{"compound": "trigonal ordered MgS0.5Se0.5", "space_group": "P3m1", "method": "DFT (PBEsol)", "E_form [eV/atom]": -1.32}
{"compound": "tetragonal V4CrN5", "space_group": "I4/m", "method": "DFT-LDA", "D(E) averaged from about 0.2 eV below to about 0.2 eV above EF [states/eV per atom]": 0.776, "spin polarization P close to the Fermi level [%]": 29.20, "largest single-site spin moment (m_max) [Bohr magnetons]": 2.170}
{"compound": "tetragonal CdGeSe2", "space_group": "P4mm", "method": "rVV10", "remark": "without LO-TO splitting", "highest phonon wavenumber at q = 0 (without LO–TO splitting) [cm^-1]": 171}
{"compound": "tetragonal NiSi3P4", "space_group": "I-42m", "method": "DFT (PBEsol)", "E_form [eV/atom]": -0.28}